Q: What does r²SCAN + Boltzmann transport with a constant mean free path give for La2Pd2In (P4/mbm) (r2SCAN structure) (remark: this method missed its lab check; the mean Hall coefficient's sign depends on the scattering that is assumed; the bands' parts of the mean Hall coefficient nearly cancel, so unequal scattering could change even its sign)?
A: The low-field Hall coefficient R_0 for H ∥ a at T = 295 K is 1.16 ×10⁻¹⁰ m³/C, the low-field ordinary R_H (295 K, H ∥ c) is 2.62 ×10⁻¹⁰ m³/C and the orientationally averaged weak-field ordinary Hall coefficient at 295 K is 1.65 ×10⁻¹⁰ m³/C.

Q: What does r²SCAN+rVV10 give for the band of the C-H stretch of CH3 bonded to N (the 4th highest in wavenumber of 5 such; 2 modes per cell) at the reacting site after the step Hf(NMe2)4 → Hf(NMe2)3* + NMe2* on bare (0001)-oriented Ru (1.0 nm² cell) (remark: not checked against measurements; the product may have lower forms)?
A: The IR intensity per cell from the dynamic dipole normal to the surface is 1.2 km/mol.

Q: What does PBEsol give for monoclinic (P21/c) ZrO2 with Ge on 3.12% of the cation sites and Ti on 3.12% of the cation sites (stress-free, one quasi-random Zr30GeTiO64 cell) (remark: not checked against measurements)?
A: The mean optical dielectric constant is 5.35.

Task: estimate the PBE0-D3(BJ)//ωB97X-D3(BJ) result for the gas-phase dissociative electron attachment e⁻ + SnH(NMe2) → SnH + NMe2⁻ (remark: not checked against measurements).
Answer: thermochemical threshold at 0 K 2.20 eV

Q: What does B3LYP-D4/C-PCM give for the cleavage of the Si–Si bond in the Si cluster model Si(SiH3)2(OH)-SiH3 by H3PO4 in water (3 further explicit waters, etchant at 1 mol/L, direct path with no adduct) (remark: this method missed its lab check)?
A: The G(top) − G(bottom) at 25 °C for the two points that set the ωB97M-V barrier is 122.1 kJ mol⁻¹.

Q: What does B3LYP-D4/C-PCM give for the second transition state in the aqueous cleavage of the Si-N bond of Si(NHSiH3)2F-NHSiH3 (a cluster model of silicon nitride) by HF with acetic acid (3 further explicit waters, etchant at 1 mol/L, its parts already together, associative path; at this point: H transfer)?
A: The Si–N distance to the leaving group is 1.731 angstrom and the imaginary frequency magnitude is 393 cm⁻¹.

Task: estimate the scalar-relativistic r²SCAN result for a single gas-phase pair of neutral F and W atoms (lowest electronic state found, positive if the W end is positive).
Answer: dipole moment at a separation of 1.1 Å -2.66 D, dipole moment at a separation of 1.2 Å -1.89 D, dipole moment at a separation of 1.3 Å -1.25 D, dipole moment at a separation of 1.4 Å -0.69 D, dipole moment at a separation of 1.5 Å -0.48 D and dipole moment at a separation of 1.6 Å -0.04 D

Task: estimate the transition-state theory on r²SCAN+rVV10 result for the reaction SiH2Cl2(g) → SiHCl2* + H* (dissociative adsorption; SiHCl2 goes to the Ge atom and H to the Si atom) at the two atoms of one dimer (bare Ge and bare Si) on unpassivated, adsorbate-free Ge(001) surface, 2×1 (2.56 nm² cell) (remark: this method missed its lab check on barriers).
Answer: log10(rate/s⁻¹) per free site from the gas at 1 Torr, 300 °C 1.5, log10(rate/s⁻¹) per free site from the gas at 1 Torr, 400 °C 1.5, log10(rate/s⁻¹) per free site from the gas at 1 Torr, 500 °C 1.5, log10 of the rate coefficient in s⁻¹ for crossing the barrier out of the adsorbed state at 300 °C 8.4, log10 of the rate coefficient in s⁻¹ for crossing the barrier out of the adsorbed state at 400 °C 9.0 and log10 of the rate coefficient in s⁻¹ for crossing the barrier out of the adsorbed state at 500 °C 9.5

Q: What does r²SCAN+rVV10 give for a 60°-aligned MoS2 (bottom)/WS2 (top) heterobilayer with stacking order AbA-CbC (sites lettered from the bottom, anions in capitals, strained to a common lattice, in an applied vertical field D/ε0, positive upward, atoms held fixed) (remark: not checked against measurements)?
A: The computed band-gap energy at 2 V/nm is 1.097 eV.

Q: What does ωB97M-V//ωB97X-D3(BJ) give for the gas-phase dissociation ZnEt(iPr)⁻ → ZnEt⁻ + iPr (remark: not checked against measurements; more diffuse functions might bind the anion more; the ion is at best metastable)?
A: The D(0 K) is 1.37 eV.

Task: estimate the r²SCAN with HSE06 band edges result for S on O's site in wurtzite BeO (P63mc) (in the growth that favours it most, with chemical potentials relative to the elements of 0 eV for S and -3.51 eV for O) (remark: not checked against measurements).
Answer: formation energy in the +2 charge state with the Fermi level at the valence band maximum -0.06 eV, formation energy in the +1 charge state with the Fermi level at the valence band maximum 1.33 eV, formation energy in the 0 charge state with the Fermi level at the valence band maximum 3.13 eV, formation energy in the -1 charge state with the Fermi level at the valence band maximum 12.39 eV, formation energy in the -2 charge state with the Fermi level at the valence band maximum 21.34 eV and ΔH_f (E_F = E_VBM + E_g/2) 3.13 eV

Task: estimate the HSE06-D3(BJ)//r²SCAN+rVV10 result for the reaction O-H* + MoOF4 → O-MoOF3* + HF on a-Ta2O5 with an OH site density of 4.7 sites/nm² (1.27 nm² cell) (remark: r2SCAN+rVV10 missed its lab check on barriers; a lower path may exist; a proton moves first, over the path's highest saddle; includes a surface proton's move; one patch of a glass that a learned potential made; the slab has a lower form).
Answer: E_TS − E_IS, with the adsorbed state as initial state (IS) 0.46 eV

Q: What does HISS give for N on O's site in amorphous InGaZnO4 (cooled at 3 K/ps) (at an O site originally bonded to In at 2.06 Å, In at 2.09 Å, In at 2.10 Å, Fermi level at the conduction band minimum, against ½N2 and ½O2) (remark: a learned potential made the glass; not checked against measurements, and a related check on crystals missed; one site in one model)?
A: The energy of formation for charge state +1 is 6.52 eV and the energy of formation for charge state -1 is 4.15 eV.

Task: estimate the PBE0-D3(BJ)//ωB97X-D3(BJ) result for the gas-phase dissociative ionization e⁻ + CHFCl → CFCl⁺ + H + 2 e⁻ (remark: not checked against measurements).
Answer: thermochemical threshold at 0 K 13.28 eV

Q: What does one-shot HSE06 on r²SCAN+rVV10 orbitals and geometries give for the 6-cation-layer unsupported (001) slab of anatase TiO2 (space group I41/amd) (in-plane lattice relaxed, with areas as cut, bare) (remark: not checked against measurements; these methods wrongly put other TiO2 phases below rutile)?
A: The energy with the rutile-structured bulk (P42/mnm) taken as zero is 163.7 meV per cation and the bulk energy of the corresponding polymorph with respect to rutile (P42/mnm) is -90.5 meV per cation.

Task: estimate the RPBE//rev-vdW-DF2 result for an adlayer of CN on N-terminated ε-TaN(10-11) (1.12 nm² cell) (remark: not checked against measurements).
Answer: adlayer energy of formation normalized per adsorbate, 10.7 adsorbates per nm², reference gases CH4, NH3 and H2 2.99 eV

Task: estimate the r2SCAN result for an interstitial O2 molecule in amorphous In-Zn oxide (In:Zn = 1:3) (charge 0, as a triplet O2 molecule, with O bonded to no metal, and O bonded to Zn at 2.47 Å) (remark: a learned potential made the glass).
Answer: r(O–O) 1.215 angstrom, highest harmonic vibrational frequency of the defect atoms (host fixed) 1485 cm⁻¹ and mean Bader atomic charge Q_B of the specified O atoms -0.09 e

Q: What does HSE06 give for C_i-C_i in 4H-silicon carbide (4H polytype, charge +1, spin 1/2, about Cs symmetry)?
A: The spin population summed over all C atoms is 0.79 electrons and the spin population summed over all Si atoms is 0.21 electrons.

Task: estimate the r²SCAN+rVV10//rev-vdW-DF2 result for the reaction Al(CH3CH(CH3)O)(N(CH3)2)2* → Al(CH3CH(CH3)O)(N(CH3)2)* + N(CH3)2* on Al-terminated Al3Ti(110) (remark: the same calculation in rev-vdW-DF2 missed its lab check).
Answer: activation energy from the adsorbed reactant 0.73 eV and transition-state energy referenced to the vapour-phase reactant -2.51 eV

Task: estimate the rev-vdW-DF2 result for the reaction Ru(acac)2(CO)2(g) + 3/2 SiH3Cl(g) → RuSi(s) + 4/5 CH2CCCCH2(g) + 1/2 SiHCl3(g) + 2 CH3CHO(g) + 4 CO(g) + 17/5 H2(g) (acac: acetylacetonate) (remark: this method missed its lab check, putting depositions too far uphill).
Answer: electronic contribution to the reaction energy 7.55 eV, thermodynamic driving force as ΔG of reaction at 200 °C, each gas at 1 bar 0.79 eV, thermodynamic driving force as ΔG of reaction at 300 °C, each gas at 1 bar -0.42 eV and thermodynamic driving force as ΔG of reaction at 400 °C, each gas at 1 bar -1.63 eV

Q: What does r²SCAN+rVV10 give for charge-compensated Mg-doped tetragonal Hf0.5Zr0.5O2 (P42/nmc) with Mg on 3.12% of cation sites and vacancies on 1.56% of O sites (clamped to the polar phase's (111) plane at +2% biaxial strain, in its own lowest orientation, one quasi-random Zr16Hf15MgO63 cell) (remark: not checked against measurements; the tetragonal cell is distorted, and is tetragonal only on average)?
A: The mean optical dielectric constant is 4.81.

Task: estimate the HSE06 result for the point defect Li_Hf in baddeleyite-type hafnium oxide (net spin 0 μB at charge -1 and 1 μB at charge -2, in a metastable form at charge -2) (remark: one charge is never the lowest (negative U); from an extrapolated curve; such values missed their lab check).
Answer: reorganisation energy λ for q = -1, starting at the q = -2 equilibrium geometry 2.91 eV

Task: estimate the ωB97M-V//ωB97X-D3(BJ) result for the gas-phase dissociation GeMe3(NH2)⁺ → GeMe2(NH2)⁺ + CH3 (remark: not checked against measurements).
Answer: D(0 K) 0.82 eV

Task: estimate the RPBE//rev-vdW-DF2 result for SiH3N(CH3)2(a) → N(CH3)2(a) + SiH3(a) on the molybdenum (321) surface (remark: it probably has a faster way to split).
Answer: activation energy from the adsorbed reactant 0.18 eV and transition-state energy referenced to the vapour-phase reactant -1.53 eV

Task: estimate the PBE0-D3(BJ)/SMD//B3LYP-D4 with no outer waters result for the aqueous conversion of [La(OH)(H2O)7]²⁺ (dodecahedral, singlet) to [La(OH)(H2O)6]²⁺ (pentagonal bipyramidal, singlet) (balanced by liquid water) (remark: not checked against measurements).
Answer: standard Gibbs energy change at 25 °C 0.4 kJ mol⁻¹

Q: What does r2SCAN give for aluminum hopping between interstitial positions in niobium carbide (NbC) (Fm-3m, No. 225)?
A: The Bader charge of Al in the lowest-energy configuration is 2.33 e, the magnetic moment of the aluminum atom in the minimum-energy configuration is 0.0 μ_B, the defect-induced volume change upon relaxation, lowest-energy state is 17.7 Å^3, the closest Al-C contact in the lowest-energy structure is 1.93 angstrom and the closest Al-Nb contact in the lowest-energy structure is 2.35 angstrom.

Task: estimate the PBEsol result for Zn/Ta co-substituted AlN in the layered hexagonal phase, kept flat, with cation-site fractions of 33.3% and 16.7%, respectively (stress-free, one quasi-random Al24Zn16Ta8N48 cell) (remark: not checked against measurements).
Answer: cell length a 3.383 angstrom and lattice constant c 4.398 angstrom

Q: What does r2SCAN give for substitutional Hf on the Ta site in amorphous TaN (mean over sites) (remark: not checked against measurements; a learned potential made the glass)?
A: The substitution energy relative to bulk Hf and bulk Ta is -0.99 eV.

Q: What does r2SCAN give for one oxygen atom introduced into the amorphous WSi2 structure (mean over cells, without zero-point energy) (remark: not checked against measurements; for H in metallic glasses such barriers are mostly above the measured ones; a learned potential made the glass)?
A: The energy barrier to permeation per permeating atom measured from gas-phase O2 (S = 1) is -0.57 eV.

Q: What does HSE06 on r²SCAN geometries give for a Zn atom (bonded to 4 O; 3.54 Å from the defect) at an O vacancy holding two H (charge 0; as two H on metals; the missing O was bonded to 1 Ga and 3 Zn; nearest metals Ga at 1.9 Å, Zn at 2.0 Å, Zn at 2.0 Å, Zn at 2.3 Å and Ga at 3.4 Å) in amorphous In-Ga-Zn-O (In:Ga:Zn = 1:3:6) (remark: such values missed their lab check; a learned potential made the glass)?
A: The ⁶⁷Zn NQCC (C_Q) is 19.6 MHz.

Task: estimate the HSE06-D3//r²SCAN+rVV10 result for SiMe3(NHSiMe3) adsorbed on α-cristobalite SiO2(101) with 4.9 Si-CH3 per nm² (coverage 0.61 per nm², intact) (remark: not checked against measurements).
Answer: E_ads (negative for stable adsorption) -0.59 eV

Task: estimate the ωB97M-V/SMD//B3LYP-D4 result for Si–Ge bond scission in aqueous Si(GeH3)(OH)2-GeH3, a molecular model of SiGe, by H2O with the aid of NH3 (3 further explicit waters, etchant at 1 mol/L, associative path) (remark: this method missed its lab check).
Answer: E_elec(RC) rel. to isolated reactants -52.7 kJ mol⁻¹, electronic energy of the first transition state (Si-O bond formation) relative to the separated reactants -6.9 kJ mol⁻¹, electronic energy of INT1 (adduct) relative to the isolated reactants -9.3 kJ mol⁻¹, electronic energy ΔE_el of the second TS (H transfer with rupture of the Si–Ge bond) referenced to the infinitely separated reactants -7.5 kJ mol⁻¹, electronic energy ΔE of intermediate 2 (after bond scission, with a new group bound to the centre) referenced to the free reactants -72.4 kJ mol⁻¹ and ΔE(TS3, H transfer) relative to isolated reactants -44.4 kJ mol⁻¹